First-principles data

The (100) surface plane of TaCo2Ni (#119) (5.4 Å thin film) was studied in HSE06, where its magnetic moment equals 0.9 μ_B/atom.

The (101) surface plane of TaV2W3 (#123) (11.8 Å thin film) was studied in r2SCAN+SOC, where its electronic density of states near the Fermi level (within about 0.2 eV) equals 0.797 states/eV per atom.

Within r2SCAN, Ge substituting for As (9-fold site) in SrRh6As4 (P-6m2) (1 in 12) is found to have a unit-cell parameter a of 7.241 angstrom, a lattice constant c of 3.832 angstrom, a mean dopant–neighbour distance over the 9 closest atoms of 2.533 angstrom and a relative change in volume per atom of -0.126 %.

Sr2Ni2GeSi (#99) was studied in PBEsol+DMFT, where its theoretical band gap Eg equals 0.0 eV.

Within HSE06+D3, an ultrathin sheet of Sb2S2Te (#166) (3 monolayers) is found to have an IP of 6.1 eV.

Ga(Al)× in ScGa3Al2N6 (#115) (supercell size: 48 atoms, reference: pure elements) was studied in HSE06 (remark: doubtful: it includes the strain energy of another functional's geometry), where its defect formation energy equals 1.8 eV.

Within r2SCAN+SOC, V(K)× in K3WS4 (#217) (supercell of 32 atoms) is found to have an electronic density of states near the Fermi level (within about 0.4 eV) of 0.530 states/eV per atom.

Within HSE06, Mn(Ru) in rutile-type RuO2 (1/8 substitution) (remark: doubtful: the cells may be in different spin or electronic states, so their differences needn't come from the stated change) is found to have an electronic density of states near the Fermi level (within about 0.4 eV) of 0.019 states/eV per atom and a total spin moment per cell of 1 Bohr magnetons.

Ag(Sn) (3-fold site) in Sn2Ge4SeTe5 (#156) (1/6 substitution) was studied in PBEsol, where its unit-cell parameter a equals 4.188 angstrom, its lattice constant c equals 20.67 angstrom, its mean dopant–neighbour distance over the 3 closest atoms equals 2.781 angstrom and its relative change in volume per atom equals -2.788 %.

The (010) surface plane of Hf3Ti2In (#65) (6.6 Å thin film) was studied in HSE06, where its electron work function equals 3.6 eV.

The (010) surface plane of LaScNiS3 (#11) (7.5 Å thin film) was studied in r2SCAN+rVV10, where its EA equals 3.6 eV.

Within HSE06, the (11-20) surface plane of LaY4Se5 (#166) (8.1 Å thin film) is found to have an electron work function of 2.7 eV.

O(i)× in In4Ga4Se7Te (#6) (supercell size: 32 atoms, reference: pure elements) was studied in HSE06+D3(BJ) (remark: doubtful: it includes the strain energy of another functional's geometry), where its defect formation energy equals -2.2 eV.

The (0001) surface of RhPd (P-3m1) (8.9 Å film) was studied in r2SCAN, where its surface energy per unit area equals 1.3 J m-2.

Within r2SCAN, V(B)× in Hf2Co6B (#123) (supercell of 36 atoms) is found to have a mean radial displacement of the defect's first coordination shell (positive outward) of -0.076 angstrom and a maximum host-atom displacement of 0.086 angstrom.

Mg(Au) in Rb2AuBi (#63) (with 12.5% magnesium) was studied in r2SCAN, where its unit-cell parameter a equals 11.22 angstrom, its b equals 8.201 angstrom, its lattice constant c equals 6.961 angstrom, its mean dopant–neighbour distance over the 2 closest atoms equals 2.820 angstrom and its relative change in volume per atom equals 0.654 %.